{"compound": "ZnHgCdMgTe4", "space_group": "Pm, monoclinic", "method": "evGW0@r2SCAN", "calculated minimum direct band gap [eV]": 1.814}
{"compound": "Mo6B3C", "space_group": "Amm2, orthorhombic", "method": "MS-B86bl", "V/N [A^3/atom]": 11.2}
{"compound": "SnCaO2S", "space_group": "P4mm, tetragonal", "method": "hybrid DFT (HSE06)", "calculated minimum direct band gap [eV]": 1.915}
{"compound": "Zn2MgO3", "space_group": "I-4m2, tetragonal", "method": "DFT (r2SCAN)", "cell parameter a [angstrom]": 3.236, "length of lattice vector c [angstrom]": 13.56, "ρ_calc [g/cm^3]": 4.748, "mean nearest-neighbour (NN) spacing [angstrom]": 1.970, "distance from magnesium to the closest atom in its first coordination shell [angstrom]": 1.962, "largest Mg–ligand distance in the first coordination shell [angstrom]": 1.962}
{"compound": "Al2NP", "space_group": "Pmc21", "system": "-1% biaxial strain in the (010) plane", "method": "hybrid DFT (HSE06)", "calculated minimum direct band gap [eV]": 1.517}
{"compound": "Li5PS", "space_group": "P4/mmm, tetragonal", "system": "[001] axis strained by +1.6%, remaining dimensions unchanged", "method": "r2SCAN+D3(BJ)-ATM", "low-frequency dielectric constant": 14.1}
{"compound": "OsTi3", "space_group": "Immm, orthorhombic", "method": "hybrid DFT (HSE06)", "N(E) within ~0.2 eV of EF [states/eV per atom]": 0.759, "⟨vF⟩ [10⁵ m/s]": 3.116}
{"compound": "B2 GaCo", "space_group": "Pm-3m, cubic", "method": "DFT (PBEsol)", "N(E) within ~0.2 eV of EF [states/eV per atom]": 0.700, "⟨vF⟩ [10⁵ m/s]": 2.651}
{"compound": "zinc blende CdS", "space_group": "F-43m, cubic", "system": "shear strain of +4.5% between the [110] and [001] directions", "method": "DFT (r2SCAN)", "calculated bandgap energy [eV]": 1.43, "observed": "unstrained CdS (sphalerite, F-43m): band gap = 2.42 eV (298 K)"}
{"compound": "La4SeS3Cl4", "space_group": "Pm", "method": "DFT (PBEsol)", "mean electronic dielectric constant ε∞": 6.738, "long-wavelength refractive index n∞ averaged over polarisation directions": 2.596}
{"compound": "RuFeSi8", "space_group": "Cmmm, orthorhombic", "method": "BEEF-vdW", "calculated bandgap energy [eV]": 0.00}
{"compound": "Mo2WTaP4", "space_group": "Fmm2, orthorhombic", "method": "DFT (PBEsol)", "remark": "without LO-TO splitting", "highest-frequency Γ mode without LO–TO splitting [cm⁻¹]": 439}